First-principles data

WRuCo2 (P4/mmm), neutral Ru vacancy, 32-atom cell by PBEsol => near-Fermi-level density of states (DOS, window half-width ≈ 0.4 eV) 0.900 states/eV per atom
Ta2W2Mo3P7 (P3m1) by r2SCAN (remark: doubtful) => near-Fermi-level density of states (DOS, window half-width ≈ 0.4 eV) 0.342 states/eV per atom
tetragonal Au1 Cu2 Mg1 (P4/mmm), neutral N_i defect, 32-atom simulation cell by r2SCAN-L => near-Fermi-level density of states (DOS, window half-width ≈ 0.4 eV) 0.317 states/eV per atom
trigonal Pt3 S1 Se4 Te1 (P3m1), neutral V_S defect, 36-atom simulation cell by HSE06+D3(BJ) => near-Fermi-level density of states (DOS, window half-width ≈ 0.4 eV) 0.167 states/eV per atom
tetragonal Nb1 Pt3 (I4/mmm), Pd_Pt defect (site 1 of 2), 3.7% Pd doping by r2SCAN+SOC => near-Fermi-level density of states (DOS, window half-width ≈ 0.4 eV) 0.520 states/eV per atom
Sr4GaBi (C2/c), In substituting for Bi, 1 in 4 by r2SCAN+SOC => near-Fermi-level density of states (DOS, window half-width ≈ 0.4 eV) 0.673 states/eV per atom
tetragonal IrO2 (iridium oxide) (P42/mnm) by OFR2 => near-Fermi-level density of states (DOS, window half-width ≈ 0.4 eV) 0.478 states/eV per atom
monoclinic Mo3 S6 W1 (Pm) by r2SCAN => near-Fermi-level density of states (DOS, window half-width ≈ 0.4 eV) 0.359 states/eV per atom, ΔH_mix relative to Mo2S3 (P21/m) and W2S3 (P21/m) -10.69 meV per atom
tetragonal Al4 Co2 Ni1 Ru1 (P4/mmm) by HSE06 => near-Fermi-level density of states (DOS, window half-width ≈ 0.4 eV) 0.211 states/eV per atom
monoclinic Li1 Rh4 Sn7 (C2/m), two dopants in close proximity by HSE06 => near-Fermi-level density of states (DOS, window half-width ≈ 0.4 eV) 0.367 states/eV per atom
Y3Co7Si2 (C2/m), Ga substituting for Si, 1 in 6 by r2SCAN+rVV10 => near-Fermi-level density of states (DOS, window half-width ≈ 0.4 eV) 0.718 states/eV per atom, spin polarisation of the electronic states near the Fermi level -33.59 %, M_tot per cell 20.49 μ_B, maximum atom-resolved spin moment 1.837 μ_B
Y4N3 (Pm-3m) by PBEsol => near-Fermi-level density of states (DOS, window half-width ≈ 0.4 eV) 0.339 states/eV per atom